Computed values

InGaZnO4 in a low-density amorphous state at 4.75 g/cm³, O atom (bonded to 1 In and 2 Ga; 3.96 Å from the defect) at an O vacancy (charge +2; the missing O was bonded to 1 In, 1 Ga and 1 Zn; nearest metals Zn at 2.0 Å, In at 2.3 Å, Ga at 2.9 Å, Zn at 3.2 Å and Ga at 3.3 Å); r2SCAN (remark: such values missed their lab check; a learned potential made the glass); quadrupole coupling C_Q of ¹⁷O 3.72 MHz; field-gradient asymmetry η 0.11